First-principles data

formula  system  theory  remark  result
amorphous In-Zn oxide (In:Zn = 1:1)  In atom (with a share of the trapped electrons; neighbours O at 2.12, 2.23, 2.36 and 2.39 Å; nearest metal Zn at 2.63 Å; 1.79 Å from the defect) at an O vacancy with one H 4.1 Å away (charge -1; as H on metal; the missing O was bonded to 2 In and 2 Zn; the metals nearest to the vacant site are Zn at 1.6 Å, In at 1.8 Å, In at 2.5 Å, In at 3.1 Å and Zn at 3.3 Å)  r2SCAN ΔSCF  not checked against measurements; a learned potential made the glass; metals trap two of the electrons, and in HSE06 such forms are almost never as stable as charge +1; without the cell's charged background, about 0.2 eV higher per unit of positive charge  E<sub>B</sub>(In 3d) − ⟨E<sub>B</sub>(In 3d, defect-free film)⟩ -0.08 eV
a-InGaZnO (In:Ga:Zn = 2:1:3)  In atom (with a share of the trapped electrons; neighbours O at 2.10, 2.30, 2.30, 2.39 and 2.43 Å; nearest metal In at 2.73 Å; 1.76 Å from the defect) at an O vacancy with one H 2.2 Å away (charge -1; as H on metal; the missing O was bonded to 1 Ga and 2 Zn; the metals nearest to the vacant site are In at 1.6 Å, In at 1.8 Å, Ga at 2.5 Å, Zn at 2.6 Å and Zn at 3.2 Å)  r2SCAN ΔSCF  not checked against measurements; a learned potential made the glass; the structure isn't a minimum in HSE06; metals trap two of the electrons, and in HSE06 such forms are almost never as stable as charge +1; includes a lasting rearrangement of the glass; without the cell's charged background, about 0.2 eV higher per unit of positive charge  E<sub>B</sub>(In 3d) − ⟨E<sub>B</sub>(In 3d, defect-free film)⟩ -0.23 eV
amorphous InGa<sub>3</sub>Zn<sub>2</sub>O<sub>8</sub> capped with amorphous HfO<sub>2</sub>  In atom (bonded to 3 O at 2.08 to 2.15 Å and 1 N at 2.17 Å; bonded to the added N; 6.0 Å into the amorphous InGa3Zn2O8 from the other interface) at N on O's site with added H (charge 0; 4.9 Å into the amorphous InGa3Zn2O8 from the interface) in a stack  HSE06 ΔSCF  atoms' shifts narrowly missed their lab check; one small model of the interface; includes a wider rearrangement of the stack  In 3d BE shift (reference: mean peak position inside the amorphous InGa<sub>3</sub>Zn<sub>2</sub>O<sub>8</sub>, defect absent) 0.04 eV
amorphous InGaZnO4  In atom (with a share of the trapped electrons; neighbours O at 2.16, 2.18, 2.43 and 2.59 Å; nearest metal Ga at 2.75 Å; 1.73 Å from the defect) at an O vacancy with one H 4.0 Å away (charge -1; as H on metal; the missing O was bonded to 1 In, 1 Ga and 1 Zn; the metals nearest to the vacant site are Ga at 1.4 Å, In at 1.7 Å, Zn at 2.2 Å, Zn at 3.3 Å and In at 3.5 Å)  LAK ΔSCF on r2SCAN geometries  not checked against measurements; a learned potential made the glass; metals trap two of the electrons, and in HSE06 such forms are almost never as stable as charge +1; without the cell's charged background, about 0.2 eV higher per unit of positive charge  E<sub>B</sub>(In 3d) − ⟨E<sub>B</sub>(In 3d, defect-free film)⟩ -0.07 eV
a-InGaO (In:Ga = 3:1)  In atom (with a share of the trapped electrons; neighbours O at 2.12, 2.14, 2.17, 2.23 and 2.24 Å; nearest metal In at 2.95 Å; 2.17 Å from the defect) at an O vacancy with one H 2.6 Å away (charge -1; as H on metal; the missing O was bonded to 3 In; the metals nearest to the vacant site are In at 1.6 Å, In at 2.2 Å, In at 2.5 Å, In at 2.8 Å and Ga at 3.0 Å)  r2SCAN ΔSCF  not checked against measurements; a learned potential made the glass; it may ionize in a larger cell; metals trap two of the electrons, and in HSE06 such forms are almost never as stable as charge +1; without the cell's charged background, about 0.2 eV higher per unit of positive charge  E<sub>B</sub>(In 3d) − ⟨E<sub>B</sub>(In 3d, defect-free film)⟩ -0.40 eV
am-In<sub>2</sub>O<sub>3</sub>  In atom (with a share of the trapped electrons; neighbours O at 2.09, 2.09, 2.14 and 2.63 Å; nearest metal In at 2.88 Å; 2.19 Å from the defect) at an O vacancy (charge 0; the missing O was bonded to 4 In; nearest metals In at 1.7 Å, In at 2.2 Å, In at 2.3 Å, In at 2.6 Å and In at 3.8 Å)  r2SCAN ΔSCF  not checked against measurements; a learned potential made the glass; it may ionize in a larger cell; includes a lasting rearrangement of the glass  E<sub>B</sub>(In 3d) − ⟨E<sub>B</sub>(In 3d, defect-free film)⟩ -0.30 eV
a-InGaZnO (In:Ga:Zn = 1:2:1)  In atom (neighbours O at 2.04, 2.06, 2.16, 2.33, 2.33 and 2.37 Å; nearest metal Ga at 3.16 Å), defect-free, quenched sample 8  HSE06 ΔSCF on r2SCAN geometries  not checked against measurements; a learned potential made the glass  E<sub>B</sub>(In 3d) − ⟨E<sub>B</sub>(In 3d, defect-free film)⟩ 0.06 eV
amorphous In-Ga-Zn oxide (In:Ga:Zn = 2:3:1)  In atom (with a share of the trapped electrons; neighbours O at 2.14, 2.15, 2.18 and 2.19 Å; nearest metal Ga at 2.68 Å; 1.75 Å from the defect) at an O vacancy (charge 0; the missing O was bonded to 1 In and 2 Ga; nearest metals Ga at 1.6 Å, In at 1.7 Å, Ga at 2.2 Å, Zn at 2.9 Å and In at 3.1 Å)  HSE06 ΔSCF on r2SCAN geometries  not checked against measurements; a learned potential made the glass  E<sub>B</sub>(In 3d) − ⟨E<sub>B</sub>(In 3d, defect-free film)⟩ -0.26 eV
a-InZnO (In:Zn = 5:1)  In atom (neighbours O at 2.12, 2.13, 2.14, 2.15, 2.18 and 2.29 Å; nearest metal Zn at 3.09 Å), defect-free, quenched sample 4  r2SCAN ΔSCF  not checked against measurements; a learned potential made the glass  E<sub>B</sub>(In 3d) − ⟨E<sub>B</sub>(In 3d, defect-free film)⟩ -0.43 eV
a-InZnO (In:Zn = 1:5)  In atom (with a share of the trapped electrons; neighbours O at 2.13, 2.29 and 2.35 Å; nearest metal Zn at 2.95 Å; 1.5 Å from the defect) at an O vacancy (charge 0; the missing O was bonded to 2 In and 2 Zn; nearest metals In at 1.5 Å, Zn at 2.0 Å, In at 2.5 Å, Zn at 2.5 Å and Zn at 3.3 Å)  LAK ΔSCF on r2SCAN geometries  not checked against measurements; a learned potential made the glass; includes a lasting rearrangement of the glass  E<sub>B</sub>(In 3d) − ⟨E<sub>B</sub>(In 3d, defect-free film)⟩ -0.03 eV
a-InGaZnO (In:Ga:Zn = 3:2:1)  In atom (neighbours O at 2.05, 2.10, 2.15, 2.17, 2.18 and 2.47 Å; nearest metal Ga at 3.20 Å; 3.32 Å from the defect) at interstitial H (charge +1; as a hydroxyl; nearest metals Ga at 2.4 Å, In at 2.6 Å, Ga at 2.7 Å, Ga at 2.7 Å and In at 3.2 Å)  r2SCAN ΔSCF  not checked against measurements; a learned potential made the glass; without the cell's charged background, about 0.2 eV higher per unit of positive charge  E<sub>B</sub>(In 3d) − ⟨E<sub>B</sub>(In 3d, defect-free film)⟩ -0.26 eV
a-InGaZnO (In:Ga:Zn = 1:1:2)  In atom (with a share of the trapped electrons; neighbours O at 2.15, 2.15, 2.22 and 2.31 Å; H at 2.37 Å; nearest metal Ga at 2.74 Å; 2.03 Å from the defect) at an O vacancy holding one H (charge -1; as H on metal; the missing O was bonded to 1 In, 1 Ga and 2 Zn; nearest metals In at 2.0 Å, Zn at 2.0 Å, Zn at 2.1 Å, Ga at 2.2 Å and Zn at 3.4 Å)  HSE06 ΔSCF on r2SCAN geometries  not checked against measurements; a learned potential made the glass; metals trap two of the electrons, and in HSE06 such forms are almost never as stable as charge +1; without the cell's charged background, about 0.2 eV higher per unit of positive charge  E<sub>B</sub>(In 3d) − ⟨E<sub>B</sub>(In 3d, defect-free film)⟩ -0.29 eV